{"compound": "V₆GaAs", "space_group": "No. 200", "method": "DFT-r2SCAN", "average net Bader charge per V atom [e]": 0.44, "average net Bader charge per Ga atom [e]": -1.14, "average net Bader charge per As atom [e]": -1.50}
{"compound": "TlIn2GaSe4", "space_group": "I222", "method": "r²SCAN+rVV10", "average net Bader charge per Tl atom [e]": 0.55, "average net Bader charge per In atom [e]": 0.89, "average net Bader charge per Ga atom [e]": 1.06, "average net Bader charge per Se atom [e]": -0.85}
{"compound": "EuPtIn", "space_group": "No. 62", "method": "DFT-r2SCAN", "average net Bader charge per Eu atom [e]": 1.33, "average net Bader charge per Pt atom [e]": -1.57, "average net Bader charge per In atom [e]": 0.24}
{"compound": "Ba4ZrOs3O12", "space_group": "R-3m", "method": "DFT-r2SCAN", "average net Bader charge per Ba atom [e]": 1.62, "average net Bader charge per Zr atom [e]": 2.60, "average net Bader charge per Os atom [e]": 1.86, "average net Bader charge per O atom [e]": -1.22}
{"compound": "Y4SnSb3", "space_group": "Pm-3m", "method": "r²SCAN+rVV10", "average net Bader charge per Y atom [e]": 1.70, "average net Bader charge per Sn atom [e]": -1.65, "average net Bader charge per Sb atom [e]": -1.71}
{"compound": "Mg6RuO8", "space_group": "Fm-3m", "method": "DFT-r2SCAN", "average net Bader charge per Mg atom [e]": 1.75, "average net Bader charge per Ru atom [e]": 1.72, "average net Bader charge per O atom [e]": -1.53}
{"compound": "BaSnF4", "space_group": "R-3m", "method": "DFT-r2SCAN", "average net Bader charge per Ba atom [e]": 1.72, "average net Bader charge per Sn atom [e]": 1.66, "average net Bader charge per F atom [e]": -0.84}
{"compound": "columbite-type NiV2O6", "space_group": "Pbcn", "method": "r²SCAN+U", "average net Bader charge per Ni atom [e]": 1.44, "average net Bader charge per V atom [e]": 2.36, "average net Bader charge per O atom [e]": -1.03}
{"compound": "Sn₅TeSe₄", "space_group": "No. 12", "method": "r²SCAN+rVV10", "average net Bader charge per Sn atom [e]": 0.87, "average net Bader charge per Te atom [e]": -0.70, "average net Bader charge per Se atom [e]": -0.91}
{"compound": "Fe17InO24", "space_group": "Imm2", "method": "r²SCAN+U", "average net Bader charge per Fe atom [e]": 1.73, "average net Bader charge per In atom [e]": 1.90, "average net Bader charge per O atom [e]": -1.31}
{"compound": "Ta₃Nb₂Mo₂", "space_group": "No. 166", "method": "DFT-r2SCAN", "average net Bader charge per Ta atom [e]": 0.10, "average net Bader charge per Nb atom [e]": 0.48, "average net Bader charge per Mo atom [e]": -0.64}
{"compound": "Nb5NiRu6", "space_group": "Immm", "method": "DFT-r2SCAN", "average net Bader charge per Nb atom [e]": 1.24, "average net Bader charge per Ni atom [e]": -0.22, "average net Bader charge per Ru atom [e]": -1.00}